Computed values

CaTcO₄Br in C2/m by r²SCAN → hole mass (along b) 5.3 m_e, hole mass (along a) 9.5 m_e
C₇H₁₅NaO₇Te in P2₁ by r²SCAN+rVV10 → hole mass (along b) 1.8 m_e, hole mass (along a) 9.0 m_e